Calculated properties

Within r2SCAN meta-GGA, He_i at the core of the undissociated screw dislocation in Si (Fd-3m, no. 227) (Burgers vector 1/2⟨110⟩, line along ⟨110⟩, core structure: glide set, reconstructed with a double period, one defect per 15.4 Å of line) is found to have a d<sub>min</sub>(He–X) in bulk, X = any neighboring atom, charge state 0 of 2.40 angstrom, a Löwdin atomic charge on He in the bulk (q = 0) of 0.06 e and a bulk defect relaxation volume (q = 0) of 4.4 Å³.

He interstitial at the 1/2⟨110⟩ edge dislocation in Au (Fm-3m, no. 225) (1/2⟨110⟩(111) slip system, dislocation line along ⟨112⟩, one defect every 10.0 Å along the dislocation) was studied in GGA-PBEsol, where its shortest interatomic distance to He in the bulk crystal equals 2.12 angstrom and its net charge on the helium atom from Löwdin population analysis, in the bulk equals 0.04 e.